First-principles data

C_1 on Ru(0001) | RPBE (remark: the same calculation in r2SCAN+rVV10 missed its lab check on barriers) | lowest-barrier direction's hop activation energy 0.747 eV
monoclinic ZrO2 (P21/c), In on Zr's site, charge -1 | DFT-r2SCAN (remark: such values missed their lab check) | initial-state O 1s BE shift vs. pristine bulk (one atom at 2.1 Å from the defect center, lower-valued of 2 distinct environments there) -0.39 eV | initial-state chemical shift of the oxygen 1s binding energy, referenced to the perfect lattice, for the atom with the higher value of 2 distinct kinds lying 2.1 Å from the centre of the defect -0.33 eV | oxygen 1s initial-state chemical shift in binding energy, referenced to the perfect lattice and averaged over the 2 atoms in the lower-valued of 2 distinct sets lying 2.2 Å from the centre of the defect -0.40 eV | initial-state chemical shift of the oxygen 1s binding energy, referenced to the perfect lattice, for the atom with the higher value of 2 distinct kinds lying 2.2 Å from the centre of the defect -0.25 eV | initial-state shift in O 1s core-electron binding energy (ΔCEBE) from its perfect-crystal value, for a single atom 2.3 Å from the defect center -0.24 eV | initial-state shift in O 1s core-electron binding energy (ΔCEBE) from its perfect-crystal value, for a single atom 2.4 Å from the defect center -0.46 eV